Calculated properties

Pd6Cu in C2/m, No. 12 by SG4 => density of states N(E) averaged over approximately E_F ± 0.2 eV 1.623 states/eV per atom